compound & space group & system & method & remark & result \\
\hline
gas-phase dissociative electron attachment e⁻ + 2-C4F6 → CF3CCCF2 + F⁻ & - & parent molecule: hexafluoro-2-butyne & ωB97M-V//ωB97X-D3(BJ) & not checked against measurements & thermochemical threshold energy at 0 K 1.57 eV \\
densified amorphous SiO2 network & - & one Kr atom, at the bottleneck of one simulation cell, within a ring of 9 Si and 9 O, centered 1.43 Å from the nearest atom of the unperturbed glass, shortest contact Kr···O 2.59 Å & r2SCAN on r2SCAN+rVV10 geometries & not checked against measurements; the glass is a bond-switching model & barrier to permeation (highest point of the easiest path through the glass, relative to the free gas) 4.28 eV; barrier to diffusion (highest point of the easiest path through the glass, relative to the lowest site) 3.40 eV \\
TlMo6Se8 & R-3 & r2SCAN structure & r2SCAN + spin-orbit coupling + Boltzmann transport with a constant mean free path & the same calculation in r2SCAN missed its lab check; a component's sign depends on the scattering that is assumed & ordinary weak-field Hall coefficient at 295 K (negative if electron-like) (field along a) 12.2 ×10⁻¹⁰ m³/C; ordinary weak-field Hall coefficient at 295 K (negative if electron-like) (field along c) -1.41 ×10⁻¹⁰ m³/C; ordinary weak-field Hall coefficient at 295 K (negative if electron-like) (averaged over directions) 7.65 ×10⁻¹⁰ m³/C \\
monoclinic Ga2O3 & - & Sb_Ga defect, Ga_oct site, charge state +2, scattering by free carriers not included, isotropic average & PBEsol (partly with r2SCAN force constants) + T-matrix and Boltzmann transport & the same calculation in r2SCAN missed its lab check on dopants that give free carriers; the defect's scattering is probably a little low & threshold defect concentration (lowering the lattice thermal conductivity at 300 K by 10%) 1.2e+20 cm⁻³ \\
Cl on the Al site at the coincidence interface between Al3Sc(111) and N-terminated TiN(111) & - & 1 solute per 0.87 nm², 1:4 surface unit cell match, twist angle 0°, TiN strain -3.4% and -3.4% & RPBE & the same calculation in r2SCAN missed its lab check; an idealized interface, with no sites tried inside the TiN; the fracture surfaces are metastable; the conductor would break within itself first & Rice-Wang change in the work of separation per solute atom (negative if embrittling) (solute on the TiN fracture surface) -1.49 eV \\
isolated system of one neutral nitrogen atom and one neutral oxygen atom & - & lowest-energy spin-unrestricted solution found & scalar-relativistic Hartree-Fock & unlike r2SCAN's & net number of unpaired spins (0.05 Å apart) 3; net number of unpaired spins (0.125 Å apart) 3 \\
gas-phase reaction SiF4(NH2Me) → SiF4 + MeNH2 & - & - & a collision-limit estimate on ωB97M-V//PBE0-D3(BJ) & not checked against measurements & log10 of an upper bound on the high-pressure rate constant in s⁻¹ (200 °C) 12.3 \\
Y-doped wurtzite Al0.75Sc0.25N with Y on 16.7% of cation sites & - & (0001) film, ε_xx = ε_yy = +1%, single SQS cell (Al28Sc12Y8N48) & r2SCAN+rVV10 & - & density 3.742 g/cm³; effective polar phonon frequency (perpendicular to c) 553 cm-1; effective polar phonon frequency (along c) 430 cm-1 \\
MoOI adsorbate on the silicon-terminated (112) face of tetragonal-phase MoSi2 & - & - & rev-vdW-DF2 & - & shortest bond from adsorbate Mo to surface Si 2.51 Å; shortest bond from adsorbate Mo to surface Mo 3.18 Å; shortest bond from adsorbate O to surface Si 1.67 Å; Mo-I bond length within the adsorbate 2.67 Å; Mo-O bond length within the adsorbate 1.96 Å \\
otherwise clean Si(001)-2×1, calculated in a cell of four dimers & - & reaction H* + H* → H2(g) (recombinative desorption) at the two atoms of one dimer (Si-H and Si-H), 1.18 nm² simulation cell & RPBE//r2SCAN+rVV10 & r2SCAN+rVV10 missed its lab check on barriers & activation barrier 2.32 eV; reverse barrier (from the adsorbed products) 0.62 eV \\
aqueous conversion of [Co(C6H5O7)(OH)(H2O)2]²⁻ (distorted octahedral, quartet, ligand bound by 1 alcohol OH and 2 carboxyl O, protonated at coordinated alcohol O) to [Co(C6H5O7)(OH)(H2O)]²⁻ (trigonal bipyramidal, quartet, ligand bound by 1 alcohol OH and 2 carboxyl O, protonated at coordinated alcohol O) & - & balanced by liquid water; ligand, in any protonation state: citrate & PBE0-D3(BJ)/SMD//B3LYP-D4 with no outer waters & not checked against measurements & standard Gibbs energy change at 25 °C -11.1 kJ/mol \\
bare (-111)-oriented monoclinic HfO2 surface & - & ordered monolayer of the thiol C11H22S (R-SH → RS* + H*, R = undec-10-enyl, H* on a surface anion) & rev-vdW-DF2 & this kind of calculation missed its lab check; at one density or more, protons moved, so the layer isn't quite the equation's product & packing density with the lowest energy per molecule (out of 2.29 and 4.58) 2.29 molecules/nm² \\
B1 Ir1 Pd1 & Fdd2 & at the r2SCAN equilibrium geometry, lattice constants ordered c < a < b & r2SCAN + Boltzmann transport with a constant relaxation time & this method missed its lab check on Hall coefficients for a constant mean free path & ordinary weak-field Hall coefficient at 295 K (negative if electron-like) (field along a) -4.01 ×10⁻¹⁰ m³/C; ordinary weak-field Hall coefficient at 295 K (negative if electron-like) (field along b) -0.450 ×10⁻¹⁰ m³/C; ordinary weak-field Hall coefficient at 295 K (negative if electron-like) (field along c) 2.47 ×10⁻¹⁰ m³/C; ordinary weak-field Hall coefficient at 295 K (negative if electron-like) (averaged over directions) -0.664 ×10⁻¹⁰ m³/C \\
β-Si3N4 & P63/m & Zn on Si's site & r2SCAN & - & distance from the Zn atom to its nearest neighbour, N (charge 0) 1.89 Å; displacement of the Zn atom from the lattice site (charge 0) 0.05 Å; distance from the Zn atom to its nearest neighbour, N (charge -1) 1.90 Å; displacement of the Zn atom from the lattice site (charge -1) 0.07 Å; distance from the Zn atom to its nearest neighbour, N (charge -2) 1.92 Å; displacement of the Zn atom from the lattice site (charge -2) 0.05 Å \\
aluminum (110) surface, bare before adsorption, with 2.2 × 10¹⁴ S atoms/cm² adsorbed & - & reaction H2S(g) → S(surface) + H2(g), in-plane supercell area: 0.90 nm2 & r2SCAN+rVV10 & this method missed its lab check & mean reaction energy (from zero up to this coverage) -1.79 eV \\
Cl/Si0.5Ge0.5(100)-(2×1) at a coverage of one Cl on each dimer atom & - & etch step (*Ge)2(*SiCl)GeCl + HCl(g) → (*Ge)(*SiCl)GeCl2 + *GeH (HCl breaking the Ge-Ge back bond), Ge site, nearest neighbors before the step: Cl 2.16 Å, Ge 2.44 Å, Ge 2.45 Å, Si 2.47 Å, bond broken: 2.45 Å, cell area: 1.22 nm² & r2SCAN+rVV10 & one random arrangement of the alloy & zero-point correction to the activation barrier (from the adsorbed state) -0.06 eV; zero-point correction to the transition-state energy (relative to the separated reactants) -0.04 eV; zero-point correction to the adsorption energy before reaction 0.02 eV; zero-point correction to the reaction energy (from the separated reactants to the product) 0.05 eV \\